Calculated properties

With r2SCAN on r2SCAN+rVV10 geometries, we obtain for an unsupported 12-cation-layer (101) slab cleaved from ferroelectric o-ZrO2 (Pca21) (polar direction c, 37 Å² surface cell with 1 H⁺ attached to the negative face and 1 OH⁻ to the positive face) (remark: not checked against measurements; rough, as the bare film leaves this phase) a total-energy change per pair of compensating surface charges, relative to the bare film, with H2O consumed (negative if favored) of -2.214 eV.

With PBEsol on r2SCAN+rVV10 geometries, we obtain for an unsupported 6-cation-layer (100) slab cleaved from ferroelectric o-Hf0.5Zr0.5O2 (Pca21) (polar axis [001], Hf planes alternating with Zr planes, NH-for-O substitution at a coverage of 2 per 26 Å² on each surface) (remark: not checked against measurements; the bare film is only metastable) a substitution energy relative to the clean slab, per O replaced by NH, with NH3 as reactant and H2O as by-product (negative if exothermic) of 0.969 eV.